Simulation summary

the learned potential PET-OMATPES, at its own relaxed structure and not DFT's gives tetragonal Fe2AsO5 (#141) a relaxed volume (MLIP only) of 12.13 A^3/atom, a ML-potential formation energy at its own relaxed geometry of -1.433 eV per atom and an E_hull (ML potential only, no DFT relaxation) of 8 meV atom⁻¹.
a learned potential, which relaxed it where DFT didn't gives tetragonal BiNi6KTe (#99) a relaxed volume (MLIP only) of 17.48 A^3/atom, a ML-potential formation energy at its own relaxed geometry of -0.110 eV per atom and an E_hull (ML potential only, no DFT relaxation) of 124 meV atom⁻¹.
the learned potential PET-MAD, at its own relaxed structure and not DFT's predicts that cubic CdPtThLi (#216) has a relaxed volume (MLIP only) of 20.40 A^3/atom, a ML-potential formation energy at its own relaxed geometry of -0.652 eV per atom and an E_hull (ML potential only, no DFT relaxation) of 180 meV atom⁻¹.
the learned potential PET-MAD, at its own relaxed structure and not DFT's gives hexagonal La5Sb3As (#193) a relaxed volume (MLIP only) of 31.66 A^3/atom, a ML-potential formation energy at its own relaxed geometry of -1.389 eV per atom and an E_hull (ML potential only, no DFT relaxation) of 70 meV atom⁻¹.
a learned potential, which relaxed it where DFT didn't predicts that hexagonal Pb4InPd3Cs (#191) has a relaxed volume (MLIP only) of 27.02 A^3/atom, a ML-potential formation energy at its own relaxed geometry of -0.296 eV per atom and an E_hull (ML potential only, no DFT relaxation) of 76 meV atom⁻¹.
a learned potential, which relaxed it where DFT didn't predicts that tetragonal SrCsTeCl (#129) has a relaxed volume (MLIP only) of 37.76 A^3/atom, a ML-potential formation energy at its own relaxed geometry of -2.107 eV per atom and an E_hull (ML potential only, no DFT relaxation) of 46 meV atom⁻¹.
a learned potential, which relaxed it where DFT didn't predicts that tetragonal Ti3Ba2O8 (#100) has a relaxed volume (MLIP only) of 16.38 A^3/atom, a ML-potential formation energy at its own relaxed geometry of -3.293 eV per atom and an E_hull (ML potential only, no DFT relaxation) of 116 meV atom⁻¹.
a learned potential, which relaxed it where DFT didn't gives hexagonal BeNiMn (#189) a relaxed volume (MLIP only) of 10.66 A^3/atom, a ML-potential formation energy at its own relaxed geometry of -0.205 eV per atom and an E_hull (ML potential only, no DFT relaxation) of 104 meV atom⁻¹.
a learned potential, which relaxed it where DFT didn't predicts that RbLiHf2O5 (Cm) has a relaxed volume (MLIP only) of 16.54 A^3/atom, a ML-potential formation energy at its own relaxed geometry of -3.196 eV per atom and an E_hull (ML potential only, no DFT relaxation) of 79 meV atom⁻¹.
a learned potential, which relaxed it where DFT didn't predicts that orthorhombic PtRb2As2 (#63) has a relaxed volume (MLIP only) of 31.70 A^3/atom, a ML-potential formation energy at its own relaxed geometry of -0.515 eV per atom and an E_hull (ML potential only, no DFT relaxation) of 7 meV atom⁻¹.
a learned potential, which relaxed it where DFT didn't predicts that monoclinic Mn3NiMg2O8 (#12) has a relaxed volume (MLIP only) of 10.41 A^3/atom, a ML-potential formation energy at its own relaxed geometry of -2.184 eV per atom and an E_hull (ML potential only, no DFT relaxation) of 44 meV atom⁻¹.
a learned potential, which relaxed it where DFT didn't predicts that orthorhombic BeNaKO2 (#57) has a relaxed volume (MLIP only) of 11.92 A^3/atom, a ML-potential formation energy at its own relaxed geometry of -2.086 eV per atom and an E_hull (ML potential only, no DFT relaxation) of 66 meV atom⁻¹.
the learned potential PET-MAD, at its own relaxed structure and not DFT's predicts that tetragonal ZnCsSb2 (#139) has a relaxed volume (MLIP only) of 34.47 A^3/atom, a ML-potential formation energy at its own relaxed geometry of -0.349 eV per atom and an E_hull (ML potential only, no DFT relaxation) of 57 meV atom⁻¹.
the learned potential PET-OMATPES, at its own relaxed structure and not DFT's predicts that tetragonal MnLiGe (#129) has a relaxed volume (MLIP only) of 17.83 A^3/atom, a ML-potential formation energy at its own relaxed geometry of -0.296 eV per atom and an E_hull (ML potential only, no DFT relaxation) of 49 meV atom⁻¹.
the learned potential PET-MAD, at its own relaxed structure and not DFT's gives TiWP (P-62m) a relaxed volume (MLIP only) of 14.36 A^3/atom, a ML-potential formation energy at its own relaxed geometry of -0.843 eV per atom and an E_hull (ML potential only, no DFT relaxation) of 36 meV atom⁻¹.
the learned potential PET-OMATPES, at its own relaxed structure and not DFT's predicts that cubic FeMoO4 (ferrous molybdate) (#216) has a relaxed volume (MLIP only) of 25.30 A^3/atom, a ML-potential formation energy at its own relaxed geometry of -1.806 eV per atom and an E_hull (ML potential only, no DFT relaxation) of 93 meV atom⁻¹.